Simulation summary

1. Ruddlesden-Popper Ba2PbO4 (I4/mmm): SevenNet-0 (machine-learned potential) formation enthalpy -2.04 eV atom⁻¹
2. MnS (R-3m, #166): PBE largest on-site spin moment 4.424 μ_B [measured: MnS (α, Fm-3m): ordered moment = 5 μB (for Mn, 4.2 K)]
3. Ca2ZnCoSi4O12 (C2, #5): HSEsol total magnetic moment per atom 0.15 μB per atom
4. Cr2VO4 (Fd-3m, #227), neutral vanadium vacancy (Vac_V), 28-atom cell, from the pure elements: PBEsol formation energy -0.08 eV